First-principles data

When CrAl<sub>4</sub>Cu<sub>8</sub>GeO<sub>14</sub> [Cm] is calculated with r2SCAN+U, the ferromagnetic stabilization energy relative to the lowest competing magnetic order is -33 meV per magnetic atom.

We ran r2SCAN+U+rVV10 on NiZnSb<sub>2</sub>O<sub>5</sub> [P1] and found that its ferromagnetic stabilization energy relative to the lowest competing magnetic order is -4.7 meV per magnetic atom.

When FeHg<sub>2</sub>AgTe<sub>4</sub> [I-42m] is calculated with r2SCAN+rVV10, the ferromagnetic stabilization energy relative to the lowest competing magnetic order is -110 meV per magnetic atom.

When manganese orthotellurate [R3] is calculated with r2SCAN+U (remark: the magnetic order is undecided), the ferromagnetic stabilization energy relative to the lowest competing magnetic order is -29 meV per magnetic atom.

We ran r2SCAN on WMn<sub>6</sub>O<sub>12</sub> [R-3] and found that its ferromagnetic stabilization energy relative to the lowest competing magnetic order is -4.2 meV per magnetic atom.

When Mg11Mn7Fe2GaRhTiGe7O40 [R3m] is calculated with r2SCAN+U (remark: the magnetic order is undecided), the ferromagnetic stabilization energy relative to the lowest competing magnetic order is -145 meV per magnetic atom.

We ran r2SCAN+U on LuCuO3 [Pnma] and found that its ferromagnetic stabilization energy relative to the lowest competing magnetic order is -262 meV per magnetic atom.

When GeTcO4 [Cmmm] is calculated with r2SCAN, the ferromagnetic stabilization energy relative to the lowest competing magnetic order is -154.4 meV per magnetic atom.

We ran r2SCAN on ZnCo [P2<sub>1</sub>/m] and found that its ferromagnetic stabilization energy relative to the lowest competing magnetic order is -38 meV per magnetic atom.

We ran r2SCAN+U on NaCu2O2 [C2/m] and found that its ferromagnetic stabilization energy relative to the lowest competing magnetic order is -6 meV per magnetic atom.

When CoTh<sub>2</sub>C<sub>2</sub> [I4/mmm] is calculated with r2SCAN+rVV10, the ferromagnetic stabilization energy relative to the lowest competing magnetic order is -26 meV per magnetic atom.

When CoCuNa<sub>2</sub>F<sub>7</sub> [C2/c] is calculated with r2SCAN+U, the ferromagnetic stabilization energy relative to the lowest competing magnetic order is -37 meV per magnetic atom.

We ran r2SCAN on Pt<sub>2</sub>FeW [I4/mmm] and found that its ferromagnetic stabilization energy relative to the lowest competing magnetic order is 6 meV per magnetic atom.

We ran r2SCAN on FeCsSiO<sub>4</sub> [Pmc2<sub>1</sub>] and found that its ferromagnetic stabilization energy relative to the lowest competing magnetic order is -398 meV per magnetic atom.

When CrTiGe [P-62m] is calculated with r2SCAN, the ferromagnetic stabilization energy relative to the lowest competing magnetic order is 146 meV per magnetic atom.

When Mn<sub>2</sub>MgScGe<sub>2</sub> [P4mm] is calculated with r2SCAN, the ferromagnetic stabilization energy relative to the lowest competing magnetic order is -79 meV per magnetic atom.

We ran r2SCAN on Mn<sub>2</sub>NaGe<sub>2</sub> [I4/mmm] and found that its ferromagnetic stabilization energy relative to the lowest competing magnetic order is -165 meV per magnetic atom.

When Na2CoSn5 [C2] is calculated with r2SCAN, the ferromagnetic stabilization energy relative to the lowest competing magnetic order is -5 meV per magnetic atom.

We ran r2SCAN on Y<sub>2</sub>Mn<sub>2</sub>Cm<sub>2</sub>O<sub>5</sub>Te<sub>2</sub>F<sub>2</sub> [C2] and found that its ferromagnetic stabilization energy relative to the lowest competing magnetic order is -121 meV per magnetic atom.

We ran r2SCAN+rVV10 on TcClF<sub>3</sub> [P6<sub>3</sub>/m] and found that its ferromagnetic stabilization energy relative to the lowest competing magnetic order is -45 meV per magnetic atom.

When Y2RuO6 [C2/c] is calculated with r2SCAN, the ferromagnetic stabilization energy relative to the lowest competing magnetic order is -12.2 meV per magnetic atom.

When TcMo<sub>2</sub>O<sub>8</sub> [C2/m] is calculated with r2SCAN+U, the ferromagnetic stabilization energy relative to the lowest competing magnetic order is -96 meV per magnetic atom.

We ran r2SCAN on Au<sub>2</sub>Cr<sub>2</sub>C [P-3m1] and found that its ferromagnetic stabilization energy relative to the lowest competing magnetic order is -229 meV per magnetic atom.

We ran r2SCAN+rVV10 on Cu<sub>2</sub>AgSbO<sub>4</sub> [Pm] and found that its ferromagnetic stabilization energy relative to the lowest competing magnetic order is -38 meV per magnetic atom.

When Mn<sub>2</sub>CaF<sub>6</sub> [P-3m1] is calculated with r2SCAN+U, the ferromagnetic stabilization energy relative to the lowest competing magnetic order is -5 meV per magnetic atom.

We ran r2SCAN on TiNb4Te2S6 [P63/mmc] and found that its ferromagnetic stabilization energy relative to the lowest competing magnetic order is -50 meV per magnetic atom.

We ran r2SCAN on Bi3RhZrIr3O14 [R-3m] (remark: the magnetic order is undecided) and found that its ferromagnetic stabilization energy relative to the lowest competing magnetic order is 2 meV per magnetic atom.

When Pd<sub>3</sub>Ni<sub>2</sub> [R-3m] is calculated with r2SCAN, the ferromagnetic stabilization energy relative to the lowest competing magnetic order is -7 meV per magnetic atom.